First-principles data

crystal, symmetry, functional, result, measured
cadmium tellurite (CdTeO₃), Pnma, r²SCAN+rVV10, mass density 6.80 g/cc; crystal binding energy relative to isolated atoms 3.76 eV per atom, CdTeO3 (cubic): density = 5.99 g/cm³
Ga₅C, C2/m, r2SCAN, mass density 5.34 g/cc; decomposition energy ΔEd (compound minus competing phases) 396 meV per atom; crystal binding energy relative to isolated atoms 3.24 eV per atom; electronic density of states at the Fermi level N(EF) 0.19 per eV per atom, -
magnesium thioaluminate (MgAl₂S₄), Pna2₁, r2SCAN, mass density 2.19 g/cc; decomposition energy ΔEd (compound minus competing phases) 9 meV per atom; crystal binding energy relative to isolated atoms 4.35 eV per atom, -
Ba2Sr2BeO5, C2/m, r2SCAN, mass density 5.45 g/cc; decomposition energy ΔEd (compound minus competing phases) 54 meV per atom; crystal binding energy relative to isolated atoms 5.43 eV per atom, -